Calculated properties

compound & space group & case & functional & result \\
\hline
Ge4SSe3 & - & selenium-site tellurium (TeSe) (site 1 of 2) in a sheet, 8.33% Te & HSEsol & ionization energy 4.60 eV \\
LaNi2Si2 & #129 & - & LDA & DOS within ~0.4 eV of EF 0.639 states/eV per atom \\